DFT results

Sr6Ti4IrNbV12O48 in P-1, gap: G0W0, wavelength: 589, thickness: 500
functional: r2SCAN with independent particles and G0W0's gap
variation of the optical absorption onset with polarisation: 1.05 eV
optical absorption coefficient α at 589 nm: 0.00 per μm
photovoltaic efficiency limit for an absorber thickness of 500 nm: 12.8 %
ε∞ (IPA): 4.41

K5LiIn2NHS5 in P1, gap: HSE06, wavelength: 589, thickness: 500
functional: r2SCAN+rVV10 with independent particles and HSE06's gap
variation of the optical absorption onset with polarisation: 0.18 eV
optical absorption coefficient α at 589 nm: 0.00 per μm
photovoltaic efficiency limit for an absorber thickness of 500 nm: 1.6 %
ε∞ (IPA): 3.72
Vd: 16.4

LaMgBePN4 in P1, gap: HSE06, wavelength: 589, thickness: 500
functional: r2SCAN with independent particles and HSE06's gap
variation of the optical absorption onset with polarisation: 0.12 eV
optical absorption coefficient α at 589 nm: 0.00 per μm
photovoltaic efficiency limit for an absorber thickness of 500 nm: 0.1 %
ε∞ (IPA): 5.03
Vd: 25.6

KCu3WS4 in P21, gap: HSE06, wavelength: 589, thickness: 500
functional: r2SCAN with independent particles and HSE06's gap
variation of the optical absorption onset with polarisation: 0.94 eV
optical absorption coefficient α at 589 nm: 1.69 per μm
photovoltaic efficiency limit for an absorber thickness of 500 nm: 10.4 %
ε∞ (IPA): 6.03